Lu1 O3 Sc1 (R-3, No. 148) by HSE06+D3 => computed min. direct gap 6.41 eV, crystal density 7.21 g/cm³, ΔE vs. competing phases 47 meV per atom
K3NaGa4O8 (Pca21) by HSE06 => computed min. direct gap 4.85 eV
I3 Nb1 S1 (Pna21, No. 33) by HSE06 => computed min. direct gap 1.92 eV
Ra1 S3 Sn1 (Pnma, No. 62) by HSE06+D3 => computed min. direct gap 2.01 eV, bandgap calculated with spin–orbit coupling (SOC) 1.79 eV, crystal density 5.97 g/cm³, ΔE vs. competing phases -8 meV per atom
B1 Rh1 (F-43m, No. 216) by r2SCAN+rVV10 => computed min. direct gap 0.48 eV
Sc2(CHN2)(CH2O2N)(OH)2F2 (P1, No. 1) by HSE06 => computed min. direct gap 5.06 eV, crystal density 2.15 g/cm³
Ca4 Sn1 Te5 (I4/mmm, No. 139) by HSE06 => computed min. direct gap 1.01 eV, bandgap calculated with spin–orbit coupling (SOC) 0.87 eV
O13 Pb4 Sb1 Sn2 Ta1 (C2, No. 5) by r2SCANh => computed min. direct gap 2.65 eV, crystal density 8.82 g/cm³, ΔE vs. competing phases -4 meV per atom
Sn4 Sr1 Te5 (I4, No. 79) by HSE06 => computed min. direct gap 1.00 eV
YWN3 (C2/c) by HSE06 => computed min. direct gap 3.51 eV, bandgap calculated with spin–orbit coupling (SOC) 3.33 eV, crystal density 6.86 g/cm³, ΔE vs. competing phases 24 meV per atom
C2 Hf1 N4 (Pn-3m, No. 224) by HSE06 => computed min. direct gap 4.10 eV
CsAsOF2 (P212121) by HSE06 => computed min. direct gap 5.52 eV
Br2 Cl5 Cs1 (P-1, No. 2) by HSE06 => computed min. direct gap 2.57 eV, bandgap calculated with spin–orbit coupling (SOC) 2.54 eV
AgUS3 (C2/m) by HSE06 => computed min. direct gap 1.27 eV, bandgap calculated with spin–orbit coupling (SOC) 1.14 eV
Mo1 S1 Se1 (P-3m1, No. 164) by HSE06 => computed min. direct gap 1.06 eV
Rb2AgSbTe4 (I-42m) by HSE06 => computed min. direct gap 1.07 eV, bandgap calculated with spin–orbit coupling (SOC) 0.91 eV, crystal density 5.03 g/cm³, ΔE vs. competing phases 43 meV per atom
Cs1 Cu1 O1 (Pnma, No. 62) by r2SCAN+U => computed min. direct gap 1.77 eV
Li1 Na1 S3 Sc1 Se1 Y1 (R3m, No. 160) by HSE06 => computed min. direct gap 2.70 eV
Cl8 S3 Se1 Sn2 Zn4 (Pm, No. 6) by HSE06 => computed min. direct gap 2.07 eV, bandgap calculated with spin–orbit coupling (SOC) 1.87 eV
Fe2 Ge1 S4 (I-4, No. 82) by r2SCANh => computed min. direct gap 1.90 eV, crystal density 3.54 g/cm³, ΔE vs. competing phases -52 meV per atom [experimental value: Fe2 Ge1 S4 (Pnma): band gap 1.36 eV (direct)]
C1 Mg1 N2 (I-42d, No. 122) by HSE06 => computed min. direct gap 5.15 eV
Mg1 O6 Pd3 (Cmmm, No. 65) by HSE06 => computed min. direct gap 1.39 eV, crystal density 6.78 g/cm³, ΔE vs. competing phases 25 meV per atom
K3Sb7O9S3 (P63) by HSE06 => computed min. direct gap 2.67 eV [experimental value: optical gap 2.29 eV (cetineite, single crystal, 298 K, optical absorption threshold)]
Ca1 Sn4 Te5 (Imm2, No. 44) by HSE06 => computed min. direct gap 0.55 eV